Computed values

clean TiN(100) versus amorphous HfO<sub>2</sub> with a surface OH density of 6.7 per nm², initial uptake of MoO2Cl2 after the inhibitor 3-hexyne (100 Pa; a layer with a one-molecule gap in each cell wherever it stays), precursor gas at 10 Pa by transition-state theory on rev-vdW-DF2//r2SCAN+rVV10 (no better than guessing on published processes) (remark: this method missed its lab check on sticking probabilities; first steps on ideal surfaces, not a film's selectivity; one patch of a glass that a learned potential made; this approach missed its lab check on selectivity; uptake on TiN(100) is rough) → decades of uptake selectivity, TiN(100) over HfO<sub>2</sub>, at 250 °C 0.0, decades of uptake selectivity, TiN(100) over HfO<sub>2</sub>, at 400 °C 0.1, decades of uptake selectivity, TiN(100) over HfO<sub>2</sub>, at 550 °C 0.4